Computed values

compound	symmetry	case	functional	result
WTa2	P-1	-	MS1	density of states within about 0.2 eV of the Fermi level 0.929 states/eV per atom
Ta7W	Cmmm	ε_[100] = +1%, uniaxial	OFR2	density of states within about 0.2 eV of the Fermi level 1.224 states/eV per atom
Zn2ScPd3	P4/mmm	-	r2SCAN	density of states within about 0.2 eV of the Fermi level 0.306 states/eV per atom
W2Mo2Ni	P1	-	MS-PBEl	density of states within about 0.2 eV of the Fermi level 0.927 states/eV per atom
MoPt3	Pm-3m	-	rSCAN	density of states within about 0.2 eV of the Fermi level 0.708 states/eV per atom; mean Fermi velocity 3.744 10⁵ m/s; spin polarisation near the Fermi level 68.30 %; largest spin moment on one atom 1.650 μB
LuCuO3	Pm-3m	same cell size and shape as LaCuO3	vdW-DF-cx	density of states within about 0.2 eV of the Fermi level 0.220 states/eV per atom
Ni3N (trinickel nitride)	P6_322	ε_[1-100] = -0.5%, uniaxial	r2SCAN	density of states within about 0.2 eV of the Fermi level 0.567 states/eV per atom; energy relative to the unstrained cell 0.147 meV/atom; uniaxial stress, positive in tension -1.000 GPa
Nb3Au2	I4/mmm	ε_[001] = +1.5%, uniaxial	vdW-DF2	density of states within about 0.2 eV of the Fermi level 0.735 states/eV per atom
HgTe (mercury(II) telluride)	P6_422	-	HSE06	density of states within about 0.2 eV of the Fermi level 0.015 states/eV per atom
PdGa2F5	P4/mmm	-	OFR2	density of states within about 0.2 eV of the Fermi level 0.068 states/eV per atom
WSiC2	R3m	+1.6% axial strain along [1-100] at fixed cross-section	LDA	density of states within about 0.2 eV of the Fermi level 0.394 states/eV per atom; mean Fermi velocity 3.439 10⁵ m/s
Mo2WCo3AlGe2	Pm	-	HSE06	density of states within about 0.2 eV of the Fermi level 0.534 states/eV per atom
IrAu7	Fm-3m	-	optB88-vdW	density of states within about 0.2 eV of the Fermi level 0.578 states/eV per atom
TiNiCo2	P4/mmm	at 7.5 GPa	LDA	density of states within about 0.2 eV of the Fermi level 1.205 states/eV per atom; mean Fermi velocity 2.196 10⁵ m/s; spin polarisation near the Fermi level -4.61 %; largest spin moment on one atom 0.388 μB
Hf3VCo4	P4/mmm	-1% biaxial strain in the (001) plane	HSE06	density of states within about 0.2 eV of the Fermi level 0.294 states/eV per atom; spin polarisation near the Fermi level 47.73 %; largest spin moment on one atom 1.680 μB
Fe2TlS2	I4/mmm	-	MS-PBEl	density of states within about 0.2 eV of the Fermi level 0.363 states/eV per atom